Calculated properties

## single-layer NbOBr2 with the NbOI2-type structure, at +1% biaxial strain, relaxed from a polar start
r²SCAN+rVV10 results
remark: not checked against measurements
lattice constant along the metal-oxygen chain axis: 3.908 Å
lattice constant along the halogen-bridged axis: 7.069 Å
out-of-plane distance Δz between the two surface atomic planes: 4.19 Å
metal dimerization (long minus short metal-metal distance across the halogen bridges): 1.023 Å
2D polarisation P_∥ parallel to the layer: 161 pC/m
effective charge per metal atom averaged over the polar displacement: 9.4 e

## an NbOI2-type monolayer of NbOI2, at -4% biaxial strain, relaxed from a polar start
DFT-LDA results
remark: not checked against measurements; it has no polar well
lattice constant along the metal-oxygen chain axis: 3.680 Å
lattice constant along the halogen-bridged axis: 7.106 Å
out-of-plane distance Δz between the two surface atomic planes: 4.59 Å
metal dimerization (long minus short metal-metal distance across the halogen bridges): 1.129 Å
2D stress along the metal-oxygen chain axis (positive if tensile): -9.80 N/m
2D stress along the halogen-bridged axis (positive if tensile): -3.22 N/m

## single-layer NbOCl2 with the NbOI2-type structure, at +2% strain along the metal-oxygen chain axis with the other axis held, relaxed from a polar start
DFT-LDA results
remark: not checked against measurements
lattice constant along the metal-oxygen chain axis: 3.898 Å
lattice constant along the halogen-bridged axis: 6.590 Å
out-of-plane distance Δz between the two surface atomic planes: 3.83 Å
metal dimerization (long minus short metal-metal distance across the halogen bridges): 0.770 Å
2D polarisation P_∥ parallel to the layer: 170 pC/m
effective charge per metal atom averaged over the polar displacement: 9.8 e